bare, unpassivated (1̄11) surface of the monoclinic polymorph of HfO₂, surface Hf atom (bonded to 6 O, and to N of the adsorbate; 0.8 Å below the adsorbate-free surface's top heavy atom) beside intact adsorbed SiMe3(NMe2), surface coverage 0.76 nm⁻² by r2SCAN ΔSCF on r2SCAN+rVV10 geometries (remark: its lab check passed, but had no case like this; its calibration, in a metal, may not carry over; less sure for a transition metal in a compound) => Hf 4f7/2 core-level binding energy (CLBE, from the surface's pre-adsorption vacuum level, aligned to one measured peak) 21.45 eV
silanol-terminated SiO₂ (α-cristobalite, (101) face) with 4.9 single ≡Si–OH sites per nm², Hf atom (in Cl3HHfInO2; bonded to O and 3 Cl, and to O of the surface) of the adsorbed product of the step In-O-H* + HfCl4 → In-O-HfCl3* + HCl (earlier: InMe3 binds at O-H and loses Me as CH4, then H2O replaces the grafted group's Me with OH, releasing CH4 (twice)), surface coverage 0.61 nm⁻² by PBEsol ΔSCF on r2SCAN+rVV10 geometries (remark: its lab check passed, but had no case like this; its calibration, in a metal, may not carry over; the product may have lower forms; less sure for a transition metal in a compound) => Hf 4f7/2 core-level binding energy (CLBE, from the surface's pre-adsorption vacuum level, aligned to one measured peak) 22.42 eV